Simulation summary

Compound  Space group  System  Functional  Remark  Result
rock-salt ZrN  Fm-3m  F substituting for N, 1 in 16  DFT-PBEsol  -  D(E) averaged from about 0.4 eV below to about 0.4 eV above E$_F$ 0.325 states/eV per atom
Cu3Au-type VPt$_3$  -  W substitutional on vanadium (W$_\text{V}$), 1-in-8 replacement  DFT-r2SCAN  -  D(E) averaged from about 0.4 eV below to about 0.4 eV above E$_F$ 0.794 states/eV per atom; DOS spin polarization near E$_F$ 60.83 %; M$_{tot}$ per cell 11.21 Bohr magnetons; max. atomic spin moment m$_s$ 1.810 Bohr magnetons
rhombohedral Zr$_3$CN  #148  neutral C interstitial (C$_\text{i}$), 30-atom simulation cell  DFT-PBE  -  D(E) averaged from about 0.4 eV below to about 0.4 eV above E$_F$ 0.517 states/eV per atom
hexagonal LiNi$_2$Tl  #194  Cd substitutional on Li (Cd$_\text{Li}$), 1-in-6 replacement  DFT-PBE  -  D(E) averaged from about 0.4 eV below to about 0.4 eV above E$_F$ 0.707 states/eV per atom
rhombohedral CoNi$_3$Al$_4$  #166  -  RPBE  -  D(E) averaged from about 0.4 eV below to about 0.4 eV above E$_F$ 0.519 states/eV per atom
orthorhombic MnInAl  #69  -  DFT (LDA)  -  D(E) averaged from about 0.4 eV below to about 0.4 eV above E$_F$ 0.667 states/eV per atom; DOS spin polarization near E$_F$ -11.73 %; max. atomic spin moment m$_s$ 1.416 Bohr magnetons
cubic Si$_4$GeC$_3$  #215  Sb substitutional on Si (Sb$_\text{Si}$), 1-in-16 replacement  DFT-PBEsol  -  D(E) averaged from about 0.4 eV below to about 0.4 eV above E$_F$ 0.061 states/eV per atom
cubic Ti$_4$CN$_3$  #221  F substitutional on C (F$_\text{C}$), 1-in-4 replacement  DFT-PBEsol  -  D(E) averaged from about 0.4 eV below to about 0.4 eV above E$_F$ 0.407 states/eV per atom
monoclinic Ti$_3$Nb$_2$CN$_4$  #8  -  vdW-DF-cx  -  D(E) averaged from about 0.4 eV below to about 0.4 eV above E$_F$ 0.392 states/eV per atom
rhombohedral ordered IrSi$_{0.25}$Ge$_{0.75}$  #146  neutral Si on the Ge site (Si$_\text{Ge}$), 32-atom simulation cell  DFT-r2SCAN  -  D(E) averaged from about 0.4 eV below to about 0.4 eV above E$_F$ 0.172 states/eV per atom
Ga2CO  P3m1  neutral C vacancy, 36-atom cell  DFT-PBE  -  D(E) averaged from about 0.4 eV below to about 0.4 eV above E$_F$ 0.044 states/eV per atom
orthorhombic ordered TiSi$_{0.75}$Ge$_{0.25}$  #69  -  r2SCAN+rVV10  -  D(E) averaged from about 0.4 eV below to about 0.4 eV above E$_F$ 0.561 states/eV per atom
L12 AuCu3  Pm-3m  -  DFT-PBE  -  D(E) averaged from about 0.4 eV below to about 0.4 eV above E$_F$ 0.298 states/eV per atom
trigonal In$_2$GaP$_2$Bi  #156  at a (0001) biaxial strain of -1%, indices referred to the ordered structure's axes  DFT-PBEsol  -  D(E) averaged from about 0.4 eV below to about 0.4 eV above E$_F$ 0.072 states/eV per atom
tetragonal NbZrO$_4$  #115  neutral Nb interstitial (Nb$_\text{i}$), (001)-oriented, in-plane biaxial strain of -2.4%, supercell size 24 atoms  DFT (LDA)  -  D(E) averaged from about 0.4 eV below to about 0.4 eV above E$_F$ 0.496 states/eV per atom
Au3Mg2  P-3m1  neutral Mg vacancy, 30-atom cell  DFT-PBE  -  D(E) averaged from about 0.4 eV below to about 0.4 eV above E$_F$ 0.311 states/eV per atom
monoclinic Pt$_6$STe$_5$  #8  -  DFT-PBEsol  -  D(E) averaged from about 0.4 eV below to about 0.4 eV above E$_F$ 0.466 states/eV per atom
rock-salt TaC  #225  B substitutional on C (B$_\text{C}$), 1-in-16 replacement  optB88-vdW  -  D(E) averaged from about 0.4 eV below to about 0.4 eV above E$_F$ 0.329 states/eV per atom
orthorhombic ZrPtSi$_2$  #26  neutral Pt vacancy defect (v$_\text{Pt}$), 32-atom simulation cell  LAK  -  D(E) averaged from about 0.4 eV below to about 0.4 eV above E$_F$ 0.415 states/eV per atom
WMoSi4  C2/m  -  DFT-PBEsol  -  D(E) averaged from about 0.4 eV below to about 0.4 eV above E$_F$ 0.129 states/eV per atom
monoclinic Ca$_3$ZnCu$_2$O$_6$  #10  -  DFT-r2SCAN  -  D(E) averaged from about 0.4 eV below to about 0.4 eV above E$_F$ 0.139 states/eV per atom
trigonal HfTi$_2$N$_3$  #164  Mo substitutional on Ti (Mo$_\text{Ti}$), 25% Mo substitution  TPSS  -  D(E) averaged from about 0.4 eV below to about 0.4 eV above E$_F$ 0.439 states/eV per atom
tetragonal MnPtFe$_6$  #123  -  DFT-r2SCAN  -  D(E) averaged from about 0.4 eV below to about 0.4 eV above E$_F$ 0.715 states/eV per atom; DOS spin polarization near E$_F$ -45.15 %; max. atomic spin moment m$_s$ 3.168 Bohr magnetons
A15 Cr$_3$Ir  -  Ru substitutional on Ir (Ru$_\text{Ir}$), 12.5% Ru substitution  DFT-PBEsol  -  D(E) averaged from about 0.4 eV below to about 0.4 eV above E$_F$ 1.353 states/eV per atom
Ag3LiCd2  P-3m1  -  DFT (LDA)  -  D(E) averaged from about 0.4 eV below to about 0.4 eV above E$_F$ 0.269 states/eV per atom
MoAlB MAB phase  -  neutral Mo vacancy defect (v$_\text{Mo}$), 30-atom simulation cell  DFT-r2SCAN  -  D(E) averaged from about 0.4 eV below to about 0.4 eV above E$_F$ 0.294 states/eV per atom
monoclinic HfZr$_2$TaS$_8$  #3  -  PBE+D3(BJ)  doubtful  D(E) averaged from about 0.4 eV below to about 0.4 eV above E$_F$ 0.282 states/eV per atom
cubic Li$_2$AgAl  #216  -  DFT (LDA)  -  D(E) averaged from about 0.4 eV below to about 0.4 eV above E$_F$ 0.337 states/eV per atom
trigonal CaAlAs  #156  neutral As vacancy defect (v$_\text{As}$), 27-atom simulation cell  LAK  -  D(E) averaged from about 0.4 eV below to about 0.4 eV above E$_F$ 0.183 states/eV per atom
TiSeS  P-3m1  neutral Se vacancy, 24-atom cell  PBE+D3(BJ)  doubtful  D(E) averaged from about 0.4 eV below to about 0.4 eV above E$_F$ 0.429 states/eV per atom
trigonal ordered W$_{0.5}$Mo$_{0.5}$Al$_5$  #149  Si substitutional on Al (Si$_\text{Al}$) (site 5 of 5), 1-in-30 replacement  DFT-PBE  -  D(E) averaged from about 0.4 eV below to about 0.4 eV above E$_F$ 0.208 states/eV per atom
C15 HfW2  Fd-3m  neutral Hf vacancy, 24-atom cell  r2SCAN+rVV10  -  D(E) averaged from about 0.4 eV below to about 0.4 eV above E$_F$ 0.665 states/eV per atom